According to rigid-ion Morse (force field), TiSiO4 (P2) (+3% biaxial strain in the (010) plane, other dimensions held) has an energy relative to the unstrained structure of 6.261 meV/atom and an avg. in-plane stress (+ = tension) of 2.399 GPa.